Computed values

With RPBE//rev-vdW-DF2, we obtain for CH3 adsorbed on Co/Si-terminated CoSi(100) precovered with 4.3 PF3 per nm² (1.17 nm² cell) (remark: the same calculation in rev-vdW-DF2 missed its lab check on clean surfaces) an adsorption energy E_ads (negative = bound) of -1.63 eV and a shift in adsorption energy vs. the clean surface (positive if weaker) of 0.15 eV.
Calculations on SiH₂I₂ adsorbed on (112)-oriented, Si-terminated tetragonal WSi₂ after prior adsorption of 12.9 O atoms/nm² (simulation cell of 1.24 nm² in the surface plane) with optB88-vdW//rev-vdW-DF2 (remark: the same calculation in rev-vdW-DF2 missed its lab check on clean surfaces; the surface itself rearranges; it may split as it lands; may include a further rebuilding of the surface) yield an adsorption energy E_ads (negative = bound) of -0.98 eV.
Calculations on NH2 adsorbed on bare Re(0001) (coverage 0.95 per nm², intact) with RPBE (remark: the same calculation in r2SCAN+rVV10 missed its lab check) yield an adsorption energy (negative if bound) of -2.75 eV.
With ωB97M-V//r2SCAN+rVV10, we obtain for Si2Cl6 adsorbed on bare hexagonal La2O3(0001) (coverage 0.83 per nm², intact) (remark: not checked against measurements; at best metastable, as a reacted form is lower in r2SCAN+rVV10) an adsorption energy (negative if bound) of -2.19 eV.
With optB88-vdW//rev-vdW-DF2, we obtain for SiH3CH3 adsorbed on Si-terminated C54-TiSi2(111) precovered with 1.7 C6H6 per nm² (1.82 nm² cell) (remark: the same calculation in rev-vdW-DF2 missed its lab check on clean surfaces; an adsorbed state may be short-lived) an adsorption energy E_ads (negative = bound) of -0.45 eV.
With RPBE//rev-vdW-DF2, we obtain for SiH₃CH₃ adsorbed on Si-terminated IrSi(011) (axes b < a < c) precovered with 5.1 F per nm² (simulation cell of 1.57 nm² in the surface plane) (remark: the same calculation in rev-vdW-DF2 missed its lab check on clean surfaces; it may split as it lands) an adsorption energy E_ads (negative = bound) of 0.01 eV.
Calculations on PtCl₂(CO)₂ adsorbed on Si-terminated PtSi(011) (axes b < a < c) precovered with 2.5 H per nm² (simulation cell of 1.58 nm² in the surface plane) with r2SCAN+rVV10//rev-vdW-DF2 (remark: the same calculation in rev-vdW-DF2 missed its lab check on clean surfaces; a pose with a barely broken bond is lower; an adsorbed state may be short-lived; it may split as it lands) yield an adsorption energy E_ads (negative = bound) of -2.26 eV.
With rev-vdW-DF2, we obtain for Mo((CH3)3CN)2(N(CH3)2)2 adsorbed on Si-terminated tetragonal MoSi2(112) precovered with 1.8 (CH3)3CN per nm² (simulation cell of 1.65 nm² in the surface plane) (remark: this method missed its lab check on clean surfaces; the surface itself rearranges) an adsorption energy E_ads (negative = bound) of -1.49 eV and a shift in adsorption energy vs. the clean surface (positive if weaker) of 1.59 eV.
Calculations on SiH4 adsorbed on Si-terminated MnP-type RhSi(011) (axes b < a < c) precovered with 8.8 Cl per nm² (1.58 nm² cell) with rev-vdW-DF2 (remark: this method missed its lab check on clean surfaces) yield an adsorption energy E_ads (negative = bound) of -0.19 eV.
With r2SCAN+rVV10, we obtain for Ta(NtBu)(NEt2)3 adsorbed on bare GaN(10-10) (non-dissociative adsorption, θ = 0.55 nm⁻²) (remark: not checked against measurements; partly dissociated, with a bond stretched by over 18%) an adsorption energy (negative if bound) of -3.69 eV.
Calculations on H₂O on Mo(110) with 8.9 preadsorbed Cl atoms per nm² (simulation cell of 1.12 nm² in the surface plane) with r2SCAN+rVV10//rev-vdW-DF2 (remark: the same calculation in rev-vdW-DF2 missed its lab check on clean surfaces) yield an adsorption energy E_ads (negative = bound) of -0.20 eV.
Calculations on HMe-amd adsorbed on Al/Cu-terminated θ-CuAl2(101) (HMe-amd: N,N'-dimethylacetamidine) with rev-vdW-DF2 (remark: this method missed its lab check) yield an adsorption energy E_ads (negative = bound) of -1.49 eV and an E_form (ref. CH₄(g), NH₃(g), H₂(g)) of 3.06 eV.
Calculations on MeOH adsorbed on fluorinated bixbyite Y2O3(111), with 9.3 F per nm² (non-dissociative adsorption, θ = 0.52 nm⁻²) with rev-vdW-DF2//r2SCAN+rVV10 (remark: not checked against measurements; one of several forms of this termination) yield an adsorption energy (negative if bound) of -0.85 eV.
Calculations on Si₂Cl₆/Si-terminated TaSi₂(101̄2) with an Cl precoverage of 7.9 nm⁻² (simulation cell of 1.53 nm² in the surface plane) with rev-vdW-DF2 (remark: this method missed its lab check on clean surfaces; the surface itself rearranges; the layer rearranges into a lower form than its reference; an adsorbed state may be short-lived; may include a further rebuilding of the surface) yield an adsorption energy E_ads (negative = bound) of -0.41 eV and a shift in adsorption energy vs. the clean surface (positive if weaker) of 0.12 eV.
With r2SCAN+rVV10//rev-vdW-DF2, we obtain for Ru(Me-amd)2(CO)2 adsorbed on Ru(0001) precovered with 4.4 C2H5 per nm² (1.59 nm² cell, Me-amd: N,N'-dimethylacetamidinate) (remark: the same calculation in rev-vdW-DF2 missed its lab check on clean surfaces; the layer rearranges into a higher form than its reference, and a lower one may exist; the search may have missed a lower arrangement of the layer) an adsorption energy E_ads (negative = bound) of -2.54 eV.
Calculations on IrCl(CO)₃(ads) on (Al,Ir)-terminated IrAl(110) with Cl preadsorbed at 5.9 nm⁻² (simulation cell of 1.02 nm² in the surface plane) with RPBE//rev-vdW-DF2 (remark: the same calculation in rev-vdW-DF2 missed its lab check on clean surfaces; the layer rearranges into a higher form than its reference, and a lower one may exist; an adsorbed state may be short-lived) yield an adsorption energy E_ads (negative = bound) of 0.13 eV.
Calculations on SiH₂Cl₂ on an initially clean (110) surface of GaP (non-dissociative adsorption, θ = 0.80 nm⁻²) with rev-vdW-DF2//r2SCAN+rVV10 (remark: the same calculation in r2SCAN+rVV10 missed its lab check; at best metastable, as a reacted form is lower in r2SCAN+rVV10) yield an adsorption energy (negative if bound) of -0.48 eV.
With RPBE-D3//r2SCAN+rVV10, we obtain for NO on pristine rutile-type SnO₂(110) (non-dissociative adsorption, θ = 0.78 nm⁻²) (remark: not checked against measurements; a self-trapped state could be lower; the gap nearly closes, so it's sensitive to the cell and method; depends on the slab's thickness) an adsorption energy (negative if bound) of -0.73 eV.
Calculations on CH3CCH adsorbed on Rh(100) with optB88-vdW//rev-vdW-DF2 (remark: the same calculation in rev-vdW-DF2 missed its lab check) yield an adsorption energy E_ads (negative = bound) of -3.17 eV and an E_f (vs. CH₄(g), H₂(g)) of 1.59 eV.
With RPBE//rev-vdW-DF2, we obtain for Al(CH3)2Cl adsorbed on Al-terminated Al3Ti(110) precovered with 3.6 CH3CH(CH3)O per nm² (1.4 nm² cell) (remark: the same calculation in rev-vdW-DF2 missed its lab check on clean surfaces; the layer rearranges into a higher form than its reference, and a lower one may exist; an adsorbed state may be short-lived) an adsorption energy E_ads (negative = bound) of 0.75 eV.
Calculations on CH₃ on the N(CH₃)₂-modified Al₃Ta(110) slab (aluminum termination, initial N(CH₃)₂ surface density 3.6 per nm²) (simulation cell of 1.4 nm² in the surface plane) with RPBE//rev-vdW-DF2 (remark: the same calculation in rev-vdW-DF2 missed its lab check on clean surfaces) yield an adsorption energy E_ads (negative = bound) of -1.43 eV and a shift in adsorption energy vs. the clean surface (positive if weaker) of 0.36 eV.
Calculations on SiMe3(NHSiMe3) adsorbed on bare bixbyite In2O3(111) (non-dissociative adsorption, θ = 0.56 nm⁻²) with HSE06-D3//r2SCAN+rVV10 (remark: not checked against measurements; at best metastable, as a reacted form is lower in r2SCAN+rVV10) yield an adsorption energy (negative if bound) of -1.52 eV.
Calculations on CH₃NH₂ on the Al-terminated (110) surface of D0₂₃ ZrAl₃ with r2SCAN+rVV10//rev-vdW-DF2 (remark: the same calculation in rev-vdW-DF2 missed its lab check) yield an adsorption energy E_ads (negative = bound) of -1.26 eV and an E_form (ref. CH₄(g), NH₃(g), H₂(g)) of -0.11 eV.
With HSE06-D3//r2SCAN+rVV10, we obtain for BF₃ adsorbed on chlorinated rutile TiO₂(110) with 2.6 terminal and 2.6 bridging Cl per nm² (non-dissociative adsorption, θ = 0.87 nm⁻²) (remark: not checked against measurements; depends on the slab's thickness) an adsorption energy (negative if bound) of -0.71 eV.